Relaxed structures from a DFT study of these cases:
- C on O's site with added H near the interface of amorphous Al2O3 on β-Ga2O3(-201)
- C on O's site near the interface of amorphous Al2O3 on β-Ga2O3(-201)

They can include metastable forms and reference structures, such as a clean host or a free molecule. Learned potentials proposed many of the starting structures, and made any amorphous part.

A periodic cell (Al48CGa60HO161, charge +2, net moment 1 μB), relaxed in r2SCAN:
271
Lattice="10.5862 0 0 0.3246 10.5813 0 0 0 25.3893" pbc="T T T"
Al 0.464 9.917 0.037
Ga 5.966 8.678 0.131
Ga 3.676 6.654 0.217
Ga 7.831 0.138 0.434
Ga 9.88 2.246 0.362
Ga 1.69 4.229 0.45
O 3.38 4.851 0.815
O 5.445 6.94 0.784
O 7.604 9.069 1.037
O 0.988 2.664 1.09
O 6.209 4.011 1.148
O 0.4 5.508 1.079
O 4.762 9.951 1.101
O 9.59 0.464 1.187
O 3.883 1.909 1.233
O 8.388 6.13 1.167
O 6.651 1.431 1.257
O 2.609 7.689 1.282
O 10.488 8.486 1.313
O 1.848 10.424 1.315
O 8.826 3.382 1.42
Ga 6.463 5.882 2.012
Ga 4.346 3.759 2.079
Ga 2.082 1.597 2.232
Ga 1.042 7.181 2.241
Ga 8.694 8.019 2.188
Ga 3.215 9.272 2.161
Ga 5.072 0.791 2.412
Ga 7.276 2.897 2.474
Ga 9.389 4.941 2.482
Ga 10.845 10.109 2.636
O 4.947 5.304 3.121
O 2.772 3.207 3.165
O 7.127 7.355 3.156
O 3.322 0.386 3.293
O 5.513 2.524 3.328
O 9.901 6.71 3.262
O 7.673 4.632 3.359
O 2.076 6.034 3.432
O 4.291 8.193 3.416
O 1.493 8.829 3.408
O 0.634 1.073 3.498
O 9.263 9.441 3.464
O 6.457 10.26 3.512
O 8.325 1.769 3.608
O 10.525 3.931 3.587
Ga 3.794 6.496 3.938
Ga 5.994 8.534 4.002
Ga 10.011 2.263 4.148
Ga 1.668 4.358 4.061
Ga 7.798 0.101 4.151
Ga 3.202 0.533 5.142
Ga 9.768 6.883 5.125
Ga 5.393 2.655 5.179
Ga 7.573 4.768 5.202
Ga 1.393 8.961 5.241
O 4.898 0.975 5.728
O 9.27 5.216 5.75
O 7.08 3.092 5.777
O 0.852 7.293 5.762
O 3.073 9.45 5.758
O 4.246 3.851 5.939
O 1.505 4.504 5.933
O 6.426 5.971 5.93
O 3.683 6.616 5.853
O 5.881 8.715 5.891
O 7.695 0.266 6
O 2.072 1.727 5.962
O 9.87 2.396 6.006
O 8.626 8.052 5.955
O 10.801 10.171 5.987
Ga 2.689 3.273 6.946
Ga 4.873 5.398 6.917
Ga 1.92 6.237 6.94
Ga 7.071 7.483 6.941
Ga 4.123 8.353 6.912
Ga 0.508 1.147 6.968
Ga 8.119 2.035 7.022
Ga 10.295 4.153 6.985
Ga 9.242 9.594 6.969
Ga 6.274 10.486 6.953
O 2.554 7.78 7.947
O 9.316 0.781 8.025
O 6.562 1.448 8.031
O 0.929 2.92 7.981
O 3.135 5.044 7.977
O 0.372 5.656 8.031
O 5.305 7.132 7.962
O 7.481 9.228 7.982
O 4.745 9.891 7.969
O 8.756 3.566 8.065
O 1.541 0.081 8.201
O 3.72 2.226 8.2
O 5.914 4.365 8.22
O 8.087 6.429 8.242
O 10.258 8.548 8.244
Ga 3.253 0.518 8.675
Ga 5.408 2.688 8.719
Ga 1.396 8.963 8.714
Ga 7.6 4.763 8.844
Ga 9.789 6.856 8.77
Ga 0.792 3.086 9.819
Ga 3.022 5.197 9.831
Ga 5.22 7.237 9.816
Ga 7.4 9.336 9.82
Ga 9.225 0.918 9.875
O 0.332 1.392 10.379
O 2.491 3.527 10.387
O 6.892 7.69 10.445
O 3.158 0.649 10.542
O 4.702 5.604 10.475
O 9.027 9.849 10.501
O 5.324 2.818 10.617
O 1.848 6.375 10.641
O 4.054 8.437 10.577
O 1.279 9.099 10.58
O 6.247 10.556 10.595
O 10.251 4.205 10.748
O 7.504 4.872 10.729
O 9.676 7.006 10.66
O 8.087 2.08 10.766
Ga 1.429 0.286 11.47
Ga 6.431 1.553 11.49
Ga 4.67 9.972 11.544
Ga 3.551 2.471 11.568
Ga 2.49 7.898 11.6
Ga 10.114 8.741 11.646
Ga 0.285 5.816 11.662
Ga 7.921 6.644 11.715
Ga 8.709 3.625 11.804
Ga 5.772 4.562 11.777
O 4.687 1.183 12.588
O 2.034 1.853 12.565
O 2.914 9.631 12.577
O 10.811 10.275 12.562
O 4.165 3.98 12.656
O 6.363 6.12 12.743
O 8.561 8.214 12.705
O 9.166 5.439 12.786
O 0.678 7.595 12.796
O 5.729 8.982 12.831
O 7.034 3.379 12.9
O 1.381 4.843 12.869
O 9.877 2.506 12.969
O 3.489 6.95 12.959
H 8.104 1.396 13.233
Ga 0.965 3.161 13.262
C 7.224 0.795 13.393
Ga 3.074 5.24 13.446
Ga 5.201 7.351 13.435
Ga 7.422 9.409 13.439
Ga 10.261 0.88 13.846
Al 4.603 1.132 14.346
Al 2.772 9.726 14.325
O 6.47 1.357 14.478
Al 9.204 5.532 14.577
Al 0.501 7.745 14.612
Al 7.077 3.295 14.792
O 1.351 0.45 14.863
O 4.397 10.126 14.876
O 8.767 3.908 15.113
O 0.213 6.066 15.123
O 0.924 2.973 15.153
O 5.718 4.448 15.209
O 2.076 8.364 15.182
O 9.18 1.033 15.289
O 3.694 2.322 15.298
O 2.961 5.117 15.255
O 7.983 6.626 15.292
O 5.32 7.362 15.307
O 7.268 9.422 15.337
O 9.9 8.814 15.531
Al 2.039 1.771 15.888
Al 6.383 6.019 15.862
Al 9.937 2.877 16.113
Al 4.101 3.942 16.097
Al 7.11 0.629 16.205
Al 5.505 9.015 16.182
Al 1.424 5.266 16.435
Al 8.366 8.106 16.36
O 7.267 2.452 16.491
Al 10.189 10.403 16.524
O 5.505 0.182 16.932
Al 2.255 8.425 17
O 10.592 1.508 17.198
O 10.594 4.245 17.155
O 1.463 6.873 17.345
O 3.896 9.089 17.252
O 2.646 4.219 17.389
O 6.836 5.298 17.395
O 6.722 8.122 17.376
O 1.004 9.651 17.439
O 8.585 10.501 17.398
O 2.59 1.108 17.467
O 5.015 3.545 17.683
O 9.258 7.143 17.694
Al 4.037 0.162 17.904
Al 6.836 3.427 17.961
Al 1.071 0.615 18.309
Al 8.172 5.883 18.363
Al 3.744 4.147 18.737
Al 0.283 7.364 18.735
O 8.468 4.132 18.766
Al 10.236 4.069 18.873
Al 7.721 0.516 19.035
O 6.617 1.923 19.072
Al 6.608 8.218 19.161
O 4.365 0.448 19.63
O 10.653 5.707 19.561
O 2.069 7.912 19.602
O 4.121 5.575 19.67
O 7.479 6.741 19.737
O 4.896 8.336 19.708
O 0.479 2.842 19.824
O 7.504 9.583 19.796
O 1.165 0.19 19.944
O 10.272 8.58 19.905
O 9.127 0.675 19.976
O 3.454 2.926 19.979
Al 3.569 7.189 20.141
Al 5.199 2.092 20.251
Al 1.927 3.052 20.839
Al 1.224 9.106 20.837
Al 4.416 9.722 20.795
O 5.799 3.721 20.927
Al 9.063 9.553 20.945
Al 10.532 1.25 20.959
Al 5.004 5.296 21.339
Al 0.298 5.782 21.325
Al 7.97 6.464 21.432
O 1.644 4.635 21.673
O 2.91 9.417 21.747
O 9.214 5.193 21.828
O 4.067 6.856 21.812
O 5.421 1.46 21.928
O 10.616 10.198 21.937
O 1.557 1.804 21.966
O 0.888 7.295 21.985
O 8.647 7.995 21.951
O 6.381 6.227 22.084
O 5.539 9.309 22.081
O 9.5 2.186 22.254
O 8.148 10.524 22.341
O 4.268 4.373 22.735
Al 6.157 0.056 22.754
Al 5.6 3.116 22.75
Al 5.467 7.636 22.842
Al 8.883 3.705 22.919
Al 2.638 4.743 23.178
Al 9.255 0.632 23.254
O 7.179 3.68 23.477
Al 3.092 9.396 23.553
Al 1.731 1.705 23.698
Al 0.972 7.354 23.726
Al 8.619 8.266 23.71
O 6.907 7.949 23.997
O 3.049 0.515 24.094
O 2.053 3.392 24.156
O 2.188 6.12 24.209
O 9.863 7.017 24.242
O 4.256 8.151 24.188
O 1.517 8.936 24.253
O 0.232 1.009 24.369
O 5.261 2.392 24.387
O 9.749 4.131 24.414
O 9.412 9.708 24.418
O 6.191 10.485 24.502
O 8.258 1.659 24.679
Al 4.479 0.952 25.147
Al 6.803 2.86 25.143
Al 9.582 5.639 25.307

A periodic cell (Al48CGa60HO161, charge +2, net moment 1 μB), relaxed in r2SCAN:
271
Lattice="10.5862 0 0 0.3246 10.5813 0 0 0 25.3893" pbc="T T T"
Al 0.468 9.911 0.043
Ga 5.969 8.669 0.144
Ga 3.681 6.652 0.234
Ga 7.83 0.136 0.444
Ga 9.88 2.245 0.361
Ga 1.697 4.221 0.459
O 3.387 4.849 0.809
O 5.449 6.937 0.796
O 7.617 9.057 1.028
O 0.991 2.651 1.078
O 0.406 5.497 1.077
O 4.765 9.949 1.106
O 9.593 0.46 1.178
O 3.885 1.906 1.239
O 6.203 4.012 1.156
O 8.394 6.124 1.165
O 6.656 1.433 1.255
O 2.608 7.693 1.28
O 10.494 8.485 1.308
O 1.851 10.422 1.311
O 8.811 3.387 1.399
Ga 6.464 5.88 2.031
Ga 4.347 3.761 2.087
Ga 2.084 1.597 2.236
Ga 8.698 8.018 2.197
Ga 3.214 9.272 2.174
Ga 1.045 7.185 2.25
Ga 5.067 0.794 2.429
Ga 7.273 2.901 2.484
Ga 9.384 4.949 2.49
Ga 10.848 10.112 2.638
O 4.942 5.308 3.131
O 2.765 3.216 3.154
O 7.128 7.36 3.162
O 3.32 0.387 3.3
O 5.509 2.526 3.33
O 9.902 6.72 3.261
O 7.667 4.641 3.356
O 2.079 6.036 3.428
O 4.295 8.191 3.418
O 1.499 8.835 3.408
O 0.633 1.077 3.488
O 9.263 9.448 3.456
O 6.464 10.257 3.504
O 8.332 1.768 3.593
O 10.528 3.929 3.566
Ga 3.791 6.5 3.957
Ga 5.994 8.539 4.018
Ga 10.014 2.266 4.148
Ga 1.665 4.363 4.067
Ga 7.799 0.106 4.157
Ga 9.761 6.906 5.132
Ga 3.201 0.543 5.155
Ga 5.381 2.671 5.186
Ga 7.562 4.793 5.205
Ga 1.394 8.974 5.247
O 4.9 0.984 5.721
O 9.268 5.231 5.724
O 7.075 3.107 5.751
O 0.852 7.307 5.753
O 3.075 9.458 5.76
O 2.065 1.743 5.948
O 4.23 3.868 5.934
O 1.496 4.514 5.931
O 6.415 5.995 5.935
O 3.67 6.633 5.865
O 5.872 8.739 5.902
O 7.691 0.284 5.997
O 9.874 2.41 5.994
O 8.618 8.083 5.952
O 10.8 10.187 5.973
Ga 4.857 5.417 6.924
Ga 4.11 8.381 6.941
Ga 0.513 1.159 6.965
Ga 8.113 2.055 7.003
Ga 2.678 3.282 6.954
Ga 10.296 4.171 6.976
Ga 1.909 6.26 6.953
Ga 7.061 7.518 6.952
Ga 9.243 9.615 6.976
Ga 6.264 10.51 6.969
O 9.326 0.798 7.992
O 6.555 1.474 8.016
O 0.925 2.928 7.982
O 8.74 3.6 8.007
O 3.117 5.052 7.979
O 0.359 5.688 8.006
O 5.291 7.159 7.971
O 2.54 7.804 7.968
O 7.473 9.268 7.999
O 4.733 9.918 7.995
O 1.541 0.094 8.21
O 3.711 2.223 8.196
O 5.896 4.372 8.201
O 8.091 6.465 8.216
O 10.26 8.577 8.255
Ga 3.239 0.534 8.745
Ga 5.391 2.696 8.727
Ga 7.588 4.796 8.782
Ga 9.789 6.881 8.78
Ga 1.392 8.99 8.764
Ga 9.248 0.935 9.828
Ga 0.815 3.08 9.83
Ga 3 5.193 9.838
Ga 5.194 7.301 9.826
Ga 7.365 9.411 9.848
O 0.334 1.397 10.405
O 2.507 3.514 10.401
O 4.684 5.644 10.437
O 6.876 7.74 10.433
O 9.007 9.906 10.52
O 3.125 0.662 10.606
O 8.12 2.192 10.577
O 5.296 2.836 10.613
O 10.258 4.287 10.618
O 4.037 8.481 10.63
O 1.262 9.127 10.636
O 5.924 0.055 10.67
O 7.493 4.947 10.655
O 1.854 6.38 10.661
O 9.685 7.038 10.657
Ga 6.554 1.716 11.469
Ga 1.358 0.309 11.621
Ga 3.512 2.441 11.647
Ga 8.724 3.735 11.633
Ga 4.651 10.023 11.619
Ga 5.701 4.606 11.698
Ga 0.296 5.807 11.667
Ga 7.908 6.667 11.681
Ga 2.482 7.905 11.653
Ga 10.117 8.761 11.658
O 1.969 1.835 12.63
O 10.685 10.325 12.641
H 6.339 0.355 12.749
O 4.587 1.169 12.701
O 6.957 3.395 12.69
O 4.149 3.979 12.653
O 6.355 6.103 12.723
O 8.571 8.184 12.685
O 2.871 9.624 12.665
O 9.705 2.604 12.83
O 9.153 5.454 12.751
O 0.707 7.566 12.791
O 1.305 4.71 12.865
O 5.726 8.925 12.86
O 3.468 6.872 12.965
C 7.199 0.716 13.299
Ga 9.167 0.919 13.329
Ga 0.816 3.025 13.371
Ga 2.984 5.164 13.446
Ga 5.168 7.294 13.462
Ga 7.429 9.264 13.545
Al 2.814 9.697 14.427
Al 4.63 1.115 14.455
O 6.563 1.433 14.528
Al 7.026 3.362 14.47
Al 9.206 5.512 14.563
Al 0.595 7.643 14.599
O 4.482 10.074 14.935
O 8.653 3.877 15.008
O 0.243 5.975 15.12
O 1.357 0.233 15.174
O 9.167 0.953 15.21
O 0.801 2.909 15.212
O 5.758 4.38 15.215
O 2.194 8.22 15.176
O 2.95 5.023 15.263
O 8.059 6.644 15.332
O 5.378 7.311 15.328
O 3.639 2.257 15.371
O 10.025 8.741 15.444
O 7.331 9.378 15.378
Al 6.477 5.989 15.88
Al 1.914 1.723 16.011
Al 7.4 0.599 16.146
Al 4.109 3.863 16.1
Al 10.609 10.348 16.146
Al 9.693 2.727 16.167
Al 5.599 8.987 16.202
Al 1.406 5.132 16.431
Al 8.492 8.227 16.459
O 7.832 2.318 16.826
O 5.666 0.201 16.964
Al 2.387 8.294 16.973
O 0.129 1.375 17.144
O 10.515 4.158 17.175
O 3.998 9.046 17.272
O 8.738 10.226 17.332
O 2.677 4.111 17.409
O 6.937 5.235 17.394
O 1.561 6.755 17.358
O 6.766 8.079 17.411
O 1.091 9.451 17.475
O 2.644 1.043 17.553
O 5.116 3.469 17.689
O 9.342 7.155 17.731
Al 4.139 0.153 17.885
Al 6.982 3.379 18.038
Al 1.124 0.438 18.29
Al 8.23 5.894 18.375
Al 3.814 4.074 18.731
Al 0.375 7.366 18.687
Al 7.742 0.39 18.87
Al 10.248 4.064 18.908
O 8.488 4.177 18.931
O 6.702 1.849 19.151
Al 6.61 8.181 19.173
O 4.425 0.403 19.638
O 10.699 5.721 19.568
O 4.147 5.527 19.666
O 2.058 7.872 19.653
O 4.901 8.285 19.734
O 7.507 6.734 19.751
O 7.528 9.546 19.794
O 9.139 0.626 19.942
O 0.48 2.838 19.874
O 10.261 8.604 19.928
O 1.126 0.152 19.962
O 3.495 2.888 20.002
Al 3.575 7.135 20.146
Al 5.247 2.038 20.271
Al 1.961 3.049 20.842
Al 4.435 9.686 20.796
O 5.832 3.683 20.942
Al 1.243 9.086 20.904
Al 10.587 1.254 20.979
Al 9.009 9.529 21.001
Al 5.024 5.257 21.338
Al 0.324 5.774 21.324
Al 7.98 6.437 21.437
O 1.674 4.637 21.678
O 9.242 5.189 21.844
O 4.065 6.813 21.821
O 2.922 9.413 21.763
O 10.6 10.198 21.943
O 5.412 1.435 21.959
O 1.573 1.797 21.975
O 0.867 7.321 21.984
O 8.647 7.978 21.975
O 6.389 6.205 22.085
O 5.553 9.278 22.088
O 9.485 2.164 22.218
O 8.14 10.536 22.328
O 4.286 4.347 22.74
Al 6.149 0.036 22.769
Al 5.612 3.092 22.765
Al 8.887 3.696 22.912
Al 5.469 7.606 22.85
Al 2.663 4.739 23.187
Al 9.253 0.619 23.265
O 7.192 3.671 23.486
Al 3.104 9.39 23.573
Al 1.747 1.701 23.714
Al 0.973 7.348 23.739
Al 8.62 8.228 23.75
O 6.906 7.922 24.008
O 3.061 0.508 24.107
O 2.068 3.389 24.16
O 2.191 6.12 24.199
O 4.26 8.136 24.192
O 1.518 8.934 24.25
O 9.87 6.989 24.25
O 0.234 1.005 24.356
O 5.277 2.379 24.402
O 9.764 4.101 24.407
O 9.412 9.691 24.408
O 6.199 10.465 24.512
O 8.264 1.642 24.667
Al 4.491 0.943 25.166
Al 6.813 2.857 25.162
Al 9.587 5.606 25.316

A periodic cell (Al48CGa60HO161, charge +3), relaxed in r2SCAN:
271
Lattice="10.5862 0 0 0.3246 10.5813 0 0 0 25.3893" pbc="T T T"
Al 0.469 9.937 0.034
Ga 5.979 8.683 0.139
Ga 3.686 6.659 0.214
Ga 7.835 0.142 0.426
Ga 9.891 2.256 0.358
Ga 1.693 4.238 0.44
O 3.378 4.861 0.837
O 5.451 6.947 0.804
O 0.99 2.682 1.111
O 0.401 5.517 1.094
O 7.605 9.082 1.067
O 4.77 9.948 1.115
O 9.597 0.469 1.197
O 3.886 1.912 1.24
O 6.216 4.019 1.161
O 8.396 6.139 1.174
O 6.66 1.428 1.277
O 2.622 7.681 1.302
O 10.491 8.487 1.328
O 1.854 10.426 1.324
O 8.831 3.379 1.429
Ga 6.468 5.878 2.013
Ga 4.348 3.757 2.075
Ga 2.086 1.596 2.227
Ga 1.044 7.174 2.236
Ga 8.698 8.016 2.188
Ga 3.223 9.273 2.154
Ga 5.081 0.786 2.403
Ga 7.28 2.892 2.471
Ga 9.398 4.936 2.472
Ga 10.848 10.101 2.631
O 4.953 5.299 3.141
O 2.781 3.196 3.186
O 7.136 7.348 3.179
O 3.326 0.38 3.294
O 5.513 2.522 3.327
O 9.902 6.703 3.275
O 7.677 4.63 3.356
O 4.283 8.2 3.445
O 1.495 8.822 3.417
O 0.641 1.057 3.513
O 2.062 6.037 3.462
O 9.275 9.43 3.492
O 6.448 10.265 3.539
O 8.318 1.774 3.629
O 10.513 3.932 3.612
Ga 3.789 6.494 3.922
Ga 5.995 8.533 3.993
Ga 7.801 0.097 4.137
Ga 10.016 2.25 4.139
Ga 1.665 4.347 4.054
Ga 3.192 0.523 5.13
Ga 9.765 6.869 5.123
Ga 5.376 2.65 5.16
Ga 7.566 4.759 5.181
Ga 1.395 8.948 5.235
O 4.878 0.977 5.741
O 7.056 3.093 5.782
O 9.248 5.214 5.777
O 0.829 7.303 5.809
O 3.061 9.454 5.793
O 4.223 3.832 5.939
O 1.482 4.488 5.941
O 6.426 5.956 5.943
O 3.67 6.614 5.862
O 5.883 8.717 5.906
O 7.697 0.25 6.002
O 2.061 1.711 5.958
O 9.864 2.353 6.01
O 8.641 8.034 6.003
O 10.819 10.138 6.046
Ga 2.673 3.246 6.939
Ga 4.848 5.386 6.886
Ga 1.911 6.222 6.935
Ga 7.062 7.472 6.929
Ga 4.115 8.349 6.916
Ga 6.252 10.483 6.929
Ga 0.529 1.128 6.97
Ga 8.105 2.004 6.977
Ga 10.297 4.13 6.967
Ga 9.244 9.581 6.979
O 6.547 1.433 8.023
O 0.906 2.886 7.985
O 8.753 3.517 8.039
O 3.105 5.017 7.967
O 0.358 5.653 8.042
O 5.302 7.128 7.959
O 2.554 7.758 7.985
O 7.485 9.242 8.002
O 4.753 9.869 8.014
O 9.285 0.733 8.057
O 3.68 2.19 8.21
O 5.872 4.351 8.188
O 1.543 0.082 8.262
O 8.075 6.437 8.267
O 10.21 8.601 8.385
Ga 5.37 2.668 8.671
Ga 7.581 4.732 8.707
Ga 1.399 8.958 8.717
Ga 3.264 0.489 8.761
Ga 9.787 6.857 8.774
Ga 0.76 3.036 9.818
Ga 2.947 5.157 9.806
Ga 5.189 7.236 9.792
Ga 7.237 9.396 9.783
Ga 9.187 0.968 9.853
O 0.283 1.352 10.441
O 2.434 3.496 10.402
O 4.628 5.61 10.422
O 6.878 7.718 10.432
O 5.822 0.03 10.604
O 3.148 0.636 10.641
O 5.204 2.845 10.565
O 10.176 4.214 10.627
O 7.449 4.822 10.598
O 1.342 9.05 10.618
O 7.975 2.048 10.689
O 1.808 6.336 10.673
O 9.646 7.057 10.706
O 4.117 8.43 10.673
O 8.838 9.951 10.813
Ga 6.311 1.679 11.515
Ga 7.87 6.478 11.465
Ga 1.451 0.285 11.604
Ga 3.475 2.434 11.61
Ga 2.565 7.838 11.615
Ga 8.657 3.596 11.654
Ga 5.633 4.546 11.666
Ga 0.271 5.715 11.675
Ga 10.39 8.641 11.721
Ga 4.713 9.953 11.736
C 8.369 10.078 12.217
H 7.294 10.162 12.204
O 2.021 1.797 12.65
O 4.104 3.937 12.642
O 6.325 6.076 12.613
O 4.82 1.148 12.698
O 6.905 3.271 12.68
O 9.093 5.461 12.675
O 8.649 8.757 12.706
O 2.998 9.556 12.678
O 0.36 10.221 12.673
O 9.671 2.469 12.816
O 1.235 4.617 12.865
O 3.401 6.777 12.946
O 0.674 7.456 12.883
O 5.874 8.79 12.931
Ga 9.236 0.722 13.29
Ga 0.776 2.918 13.387
Ga 5.069 7.216 13.41
Ga 2.904 5.075 13.466
Ga 7.38 8.365 14.024
Al 2.835 9.729 14.45
Al 4.732 1.186 14.537
Al 6.939 3.357 14.501
Al 9.184 5.497 14.479
Al 0.579 7.653 14.725
O 6.404 1.7 14.861
O 7.911 6.728 14.883
O 4.496 10.133 14.913
O 8.594 3.916 14.968
O 1.366 0.301 15.12
O 9.104 0.913 15.126
O 5.692 4.505 15.133
O 10.747 5.978 15.137
O 0.765 2.95 15.211
O 2.188 8.266 15.208
O 3.595 2.319 15.348
O 2.898 5.07 15.268
O 5.425 7.41 15.265
O 7.327 9.509 15.405
O 9.989 8.797 15.489
Al 6.452 6.028 15.793
Al 1.912 1.775 16.019
Al 7.345 0.761 16.144
Al 4.086 3.918 16.101
Al 10.671 10.428 16.071
Al 9.68 2.809 16.21
Al 5.568 9.124 16.247
Al 1.373 5.168 16.479
Al 8.518 8.627 16.793
O 7.965 2.392 16.922
O 5.599 0.255 17.004
Al 2.36 8.351 17.046
O 0.112 1.423 17.081
O 10.49 4.205 17.198
O 7.071 5.33 17.241
O 1.488 6.813 17.334
O 3.975 9.103 17.277
O 2.671 4.17 17.418
O 6.767 8.194 17.431
O 1.077 9.546 17.43
O 8.667 10.354 17.372
O 2.603 1.102 17.564
O 5.146 3.636 17.645
O 9.312 7.274 17.73
Al 4.091 0.216 17.943
Al 7.007 3.445 18.056
Al 1.058 0.507 18.309
Al 8.226 5.995 18.368
Al 3.83 4.155 18.731
Al 0.359 7.42 18.749
Al 10.208 4.112 18.939
Al 7.762 0.549 18.965
O 8.448 4.285 18.959
O 6.635 1.953 19.125
Al 6.592 8.276 19.213
O 10.687 5.757 19.566
O 2.097 7.923 19.583
O 4.396 0.469 19.679
O 4.169 5.597 19.668
O 7.469 6.798 19.738
O 4.89 8.365 19.747
O 0.476 2.873 19.844
O 7.532 9.632 19.79
O 10.303 8.608 19.93
O 1.17 0.189 19.964
O 9.148 0.709 19.953
O 3.503 2.952 19.979
Al 3.586 7.196 20.16
Al 5.233 2.099 20.29
Al 1.956 3.072 20.816
Al 4.411 9.75 20.827
Al 10.544 1.284 20.949
Al 1.231 9.129 20.87
Al 9.073 9.595 20.934
O 5.824 3.738 20.963
Al 0.326 5.813 21.328
Al 5.027 5.309 21.355
Al 7.988 6.484 21.423
O 1.672 4.658 21.666
O 9.244 5.227 21.843
O 4.075 6.861 21.83
O 2.909 9.425 21.772
O 8.657 8.02 21.945
O 5.431 1.483 21.972
O 1.585 1.829 21.956
O 0.92 7.325 21.993
O 10.619 10.235 21.95
O 6.401 6.251 22.088
O 5.539 9.328 22.109
O 9.515 2.211 22.263
O 8.158 10.544 22.35
Al 6.171 0.073 22.769
Al 5.62 3.143 22.771
O 4.29 4.398 22.763
Al 8.903 3.733 22.921
Al 5.482 7.648 22.852
Al 9.267 0.653 23.249
Al 2.652 4.755 23.177
O 7.203 3.709 23.497
Al 3.106 9.406 23.572
Al 1.746 1.718 23.685
Al 0.987 7.369 23.734
Al 8.631 8.287 23.699
O 6.922 7.963 24.01
O 3.063 0.529 24.102
O 2.064 3.403 24.159
O 2.192 6.125 24.225
O 9.877 7.039 24.246
O 4.268 8.154 24.208
O 1.53 8.948 24.273
O 0.248 1.026 24.377
O 5.28 2.419 24.411
O 9.766 4.145 24.43
O 9.417 9.725 24.428
O 6.211 10.501 24.523
O 8.269 1.674 24.692
Al 4.494 0.977 25.142
Al 6.829 2.884 25.145
Al 9.591 5.661 25.305
